Simulation summary

compound & symmetry & case & functional & remark & mean electron effective mass [electron masses] & expt. \\
\hline
NaHg₂GaSe₃S & Cm & - & DFT (LDA) & - & 0.07 & - \\
Ca₂BiI & P3m1 & - & DFT-PBEsol & doubtful & 0.20 & - \\
scheelite-type CaMoO₄ & - & biaxially strained by +1.6% in the (100) plane & LAK & - & 2.48 & - \\
Cs₃SbF₆ & R3 & - & DFT-PBEsol & - & 1.39 & - \\
ordered Mg₀.₂Hg₀.₄Zn₀.₄Te & Imm2 & - & DFT-PBEsol & - & 0.04 & - \\
NaHgTe & C2/m & - & DFT-PBEsol & - & 0.26 & - \\
AgKMnTe₂ & I4̄m2 & - & DFT-PBEsol & - & 1.10 & - \\
SrLaF₅ & P4/mmm & - & DFT-PBEsol & doubtful & 8.64 & - \\
Rb2PtC6N6 & P-31m & on the lattice of K2PtC6N6 & AM05 & - & 3.74 & - \\
PbSnS2 & Amm2 & +2% biaxial strain in the (001) plane & DFT-r2SCAN & doubtful: the k-points may have missed a band edge, or a crossing of bands & 0.22 & - \\
InSbSSe₂ & P3m1 & - & rev-vdW-DF2 & - & 0.15 & - \\
Cu₃NbS₄ & P4̄3m & at the lattice parameters of Cu₃VS₄ & revTPSS & - & 1.23 & - \\
Pb₂GeO₄ & I4/mmm & - & DFT-PBEsol & - & 0.26 & - \\
MgSnPSb & I2₁2₁2₁ & at the lattice parameters of MgSnPAs & TPSS & - & 0.18 & - \\
CaCu₂GeSe₄ & I4̄ & - & SOGGA & - & 0.10 & - \\
AlSiO₃ & P3̄1m & biaxially strained by +0.5% in the (0001) plane & DFT-HSE06 & - & 1.07 & - \\
Sc₂NbVO₈ & I4̄m2 & - & AK13 & - & 1.49 & - \\
NaFeAlH₆ & P312 & biaxially strained by +0.75% in the (0001) plane & DFT-HSE06 & - & 1.09 & - \\
ordered Cs₀.₅Rb₁.₅PBr₅ & Pmm2 & - & r2SCAN+D3(BJ) & doubtful & 0.62 & - \\
Nb2MoO8 & Cmm2 & at 7.5 GPa & DFT-HSE06 & - & 1.35 & - \\
SiO₂ & C2/m & - & r2SCAN+rVV10 & - & 0.67 & SiO2 (amorphous): electron mass 0.5 m_e (film, tunnelling effective mass, thermally grown thin oxide, Fowler-Nordheim tunnelling) \\
Ba₃Mo₂O₉ & R3̄m & - & DFT-r2SCAN & - & 1.08 & - \\
BaAl2ZrO6 & R32 & - & LAK & - & 1.39 & - \\
C₁₄H₁₂N₂S₄ & P1̄ & - & r2SCAN+D4 & doubtful & 2.12 & - \\